Simulation summary

Au2Ga2S3Se (C2) by r2SCAN → volume 22.3 Å³ per atom
Al3PAs2 (P6_3mc), -3% [1-100] uniaxial strain by PBEsol (remark: without LO-TO splitting) → highest zone-center phonon 451 cm⁻¹
TiPS (P4/nmm) by SCAN → density of states within about 0.2 eV of the Fermi level 0.457 states/eV per atom
Mg3Cd3S5Se (P3m1) by PBEsol (remark: without LO-TO splitting) → highest zone-center phonon 373 cm⁻¹
SnCd3Te4 (I-42m) by r2SCAN → hole mass (harmonic mean over directions) 0.631 m_e
NiAuBi2 (P-3m1), on the lattice of NiAuSn2 by PBEsol (remark: doubtful: differences from other cells or methods may come from unequal k-meshes, smearings or other settings) → lowest optical phonon at the zone centre (negative if imaginary) 108.7 cm⁻¹
FeCo3Ni2Zn2N2 (Fmmm) by PET-OMat-S (machine-learned potential) → shear modulus (Hill average) 82.60 GPa, Young's modulus (Hill average) 211.4 GPa, highest zone-centre vibration of the computed cell 688.5 cm⁻¹, Poisson's ratio (Hill average) 0.280, longitudinal speed of sound in a polycrystal 5.824 km/s, transverse speed of sound in a polycrystal 3.221 km/s
LiCd2AlO4 (I-42m) by PBEsol → computed smallest direct gap 1.401 eV
CsCl-type H4NF, +4.5% [110]/[001] shear strain by r2SCAN → energy relative to the unstrained cell 0.799 meV/atom, shear stress 0.988 GPa
SrAlGaSe4 (Ama2) by MACE-MPA-0 (machine-learned potential) → lowest optical phonon at the zone centre (negative if imaginary) 41.62 cm⁻¹
TaPt2 (Immm) by LDA → lowest optical phonon at the zone centre (negative if imaginary) 110.8 cm⁻¹
VRu3O8 (Immm) by HSE12s+SOC → computed band gap 0.00 eV